Computed values

Calculations on a surface Mg atom (bonded to 5 O, and to N of the adsorbate; 0.1 Å above the adsorbate-free surface's top heavy atom; one of 3 alike) beside intact adsorbed Zr(NEtMe)4 on clean MgO(100) (surface coverage 0.71 nm⁻²) with r2SCAN ΔSCF on r2SCAN+rVV10 geometries (remark: its lab check passed, but had no case like this; its calibration, in a metal, may not carry over) yield a Mg 2p3/2 binding energy (referenced to the vacuum level of the adsorbate-free surface, calibrated to one measured line) of 53.58 eV.
Calculations on a Mg atom (bonded to 10 C, and to O of the surface) of intact adsorbed Mg(EtCp)2 on (101) face of alpha-cristobalite SiO2 carrying 4.9 hydroxyls per square nanometre as single silanols (surface coverage 0.61 nm⁻²) with PBEsol ΔSCF on r2SCAN+rVV10 geometries (remark: its lab check passed, but had no case like this; its calibration, in a metal, may not carry over) yield a Mg 2p3/2 binding energy (referenced to the vacuum level of the adsorbate-free surface, calibrated to one measured line) of 55.83 eV.